Computed values

TPSS run on CsNbOBrCl3 (P1) (remark: doubtful) finished: effective mass of electrons = 3.07 mₑ
MACE-MPA-0 (machine-learned potential) run on YTiO (P4/nmm) finished: formation enthalpy = -1.92 eV/atom
evGW@r2SCAN run on HgZnTe2 (P-4m2), +3% biaxial strain in the (001) plane, other dimensions held finished: calculated minimum vertical band gap = 0.726 eV
PBEsol run on Sn3BiSbSe6 (P312) finished: cell volume per atom = 28.3 Å³ per atom
r2SCAN+D3(BJ) run on BaCaCdSe3 (Cmcm) finished: average high-frequency dielectric constant = 5.488, zero-frequency electronic refractive index (directional average) = 2.343
PET-MAD-S 1.6 (machine-learned potential) run on Ba2SrZn (P4/mmm) (remark: without LO-TO splitting) finished: highest-frequency Γ mode without LO–TO splitting = 99 1/cm
PBEsol run on HfLi2 (P6/mmm) finished: cell volume per atom = 18.2 Å³ per atom
PBEsol run on ZrAuAl (P6_3/mmc), -3% uniaxial strain along [11-20] finished: electronic density of states near the Fermi level (within about 0.2 eV) = 0.780 states/eV per atom, energy relative to the unstrained structure = 3.915 meV atom⁻¹, uniaxial stress (+ tensile, − compressive) = -3.157 GPa
optB88-vdW run on WPt3 (P4/mmm) finished: cell volume per atom = 15.7 Å³ per atom
r2SCAN run on Y2ScInN4 (Cmmm), -1% uniaxial strain along [010] finished: cell volume per atom = 13.4 Å³ per atom
r2SCAN run on Zn4O3S (I-42m), at 12 GPa (remark: without LO-TO splitting) finished: highest-frequency Γ mode without LO–TO splitting = 568 1/cm
TM run on Mn5Si (R32) finished: electronic density of states near the Fermi level (within about 0.2 eV) = 1.275 states/eV per atom, spin polarization P close to the Fermi level = -5.26 %, maximum spin magnetic moment on a single atom = 1.271 μB